Crystal; Space group; Method; Result
Ge2BiSbSe5; No. 8; DFT-PBEsol; theoretical VBM–CBM gap 0.18 eV
SrHfZn2; No. 123; MACE-MPA-0 (machine-learned potential); incompressibility 50 GPa